Computed values

According to r2SCAN+rVV10, C₂₄H₂₂CuN₄O₁₀S₂ in P1̄, triclinic has an on-site magnetic moment m_Cu of 0.69 μ_B.
According to r2SCAN+rVV10, C₂₀H₁₄CdO₁₀ in P1̄, triclinic has an electron DOS effective mass of 9.5 m0, a Nc at 300 K of 7.3e+20 cm^-3, an energy difference between the first and second conduction bands of 0.28 eV, an effective mass (holes) of 9.4 m0, a density of states effective mass of holes of 9.1 m0 and an effective density of states at the valence band edge at 300 K of 6.9e+20 cm^-3.
At the r2SCAN+rVV10 level, iron indium sulfide in I4̄2m, tetragonal shows a dE_g/dP of 40.5 meV/GPa, a computed volumetric deformation potential of the energy gap of -1.56 eV, a computed direct-gap volume deformation potential aV of -1.65 eV, a logarithmic derivative of the magnetic moment with respect to volume of 0.04 and a bulk modulus (K) of 38.6 GPa.
At the r²SCAN level, strontium pyroniobate in C2/m, monoclinic shows a niobium 4d occupation number per atom of 2.6, an occupied Nb 4d band centre relative to the VBM of -2.76 eV, an oxygen 2p occupation number per atom of 5.0 and an occupied O 2p band centre relative to the VBM of -1.53 eV.